Calculations on the (111) surface of LaNiBC (P4/nmm) (no spin) with r2SCAN yield a surface energy of 1.08 J/m^2.
With r2SCAN+rVV10, we obtain for the cubic ScPb(211) surface (Fm-3m) (remark: perhaps lowered by a distortion) a surface energy of 1.04 J/m^2.